1. Cs1 In2 Te4 [#12]: r2SCAN+rVV10 calculated band gap 1.18 eV